Simulation summary

1. ordered Cd0.75Zn0.25Se (space group Cmmm, No. 65): PBEsol lattice parameter along the a axis 7.882 angstrom, lattice constant b 11.09 angstrom, lattice parameter c 3.939 angstrom, volumetric mass density 6.930 g cm⁻³, avg. NN distance rNN 2.648 angstrom
2. NbW3O8 (space group Cmmm, No. 65), +1.5% uniaxial strain along [001]: PBEsol (remark: doubtful: the cells may differ in a second way, such as a distortion that only some of them made, so their differences needn't come from the stated change) V/N 11.3 Å³ per atom
3. CuAlSiO4 (space group I212121, No. 24), at 3 GPa: r2SCAN computed energy gap 1.41 eV
4. ordered RuGe0.125Si0.875 (space group Cm, No. 8): PBEsol volumetric mass density 8.322 g cm⁻³, avg. NN distance rNN 2.436 angstrom, lattice parameter along the a axis 12.67 angstrom, lattice constant b 5.891 angstrom, lattice parameter c 5.761 angstrom, interaxial angle β in the conventional cell 90.17 degrees